DFT results

1. Mn3Ir, (0001) surface slab, ca. 8 Å thick, outermost manganese exchanged for magnesium: PBEsol workfunction 4.23 eV
2. MgHg2 (I4/mmm, No. 139), (100) surface plane, 9.8 Å slab: PBEsol workfunction 4.03 eV
3. BaPtSi3 (I4mm, No. 107), (100) surface plane, 8.8 Å slab: AM05 workfunction 3.37 eV
4. PdTa2S3Se3 (Cm, No. 8), freestanding sheet, 2-layer-thick film: PBE+D3(BJ) (remark: doubtful) workfunction 5.34 eV